Simulation summary

Within HSE06, the (112̄0) facet of rhombohedral Ag₆TeO₆ (silver orthotellurate) (space group R3̄, No. 148) (slab thickness = 5.1 Å) is found to have a computed energy gap of 1.05 eV.
Within r²SCAN, the (110) surface of Sc2O (space group I41/amd) (10.8 Å film) is found to have a computed energy gap of 0.00 eV.
Ca2Mg3Ag (space group P63/mmc) was studied in HSE06, where its computed energy gap equals 0.00 eV.
A (100) film of CaSn₄Se₆ (about 9 Å thick, orientation given in the ordered crystal's axes, with sulfur in place of the outermost selenium) was studied in GGA-PBEsol, where its computed energy gap equals 0.00 eV.
CaSnZnCdO4 (space group Pm) was studied in HSE06, where its computed energy gap equals 1.56 eV.
Within GGA-PBEsol, the (110) surface of PdAgZn2 (space group Fm-3m) (6.5 Å film) is found to have a computed energy gap of 0.00 eV.
a (0 1 0)-oriented orthorhombic Ir₅RhAl₆ surface (space group Cmmm, No. 65) (slab thickness = 19.0 Å) was studied in HSE06, where its computed energy gap equals 0.00 eV.
The (110) surface of Na2LiRhH6 (space group Fm-3m) (10.2 Å film) was studied in HSE06, where its computed energy gap equals 4.06 eV.
Experimentally, bulk Ir (fcc, Fm-3m) has a band gap of 0 eV (a metal, no gap). a (3 1 1)-oriented fcc iridium surface (slab thickness = 10.4 Å) was studied in HSE06, where its computed energy gap equals 0.00 eV.
Within HSE06, tetragonal Ag₂CuSnSe₄ (space group I4̄, No. 82) is found to have a computed energy gap of 0.00 eV.
cubic Mn₄Rh₄CoIr₃Si₄ (space group P4̄3m, No. 215) was studied in r²SCAN, where its computed energy gap equals 0.00 eV.
Within WC, a (1 0 1)-oriented tetragonal Mg₄HfAg₅ surface (space group P4/mmm, No. 123) (slab thickness = 6.3 Å) is found to have a computed energy gap of 0.00 eV.
a (0 1 0)-oriented orthorhombic WMo₂Ge₆ surface (space group Immm, No. 71) (slab thickness = 4.1 Å) was studied in r2SCAN+SOC, where its computed energy gap equals 0.00 eV.
a (1 1 0)-oriented tetragonal MnFe₃Ni₂ surface (space group P4mm, No. 99) (slab thickness = 8.0 Å) was studied in HSE06, where its computed energy gap equals 0.00 eV.
Within HSE06+D3(BJ), a sheet of monoclinic Hf₂TaS₄Se₂ (space group C2/m, No. 12) (3-layer) is found to have a computed energy gap of 0.00 eV.
Within r2SCAN+rVV10, tetragonal Sc₄RuCo (space group I422, No. 97) is found to have a computed energy gap of 0.00 eV.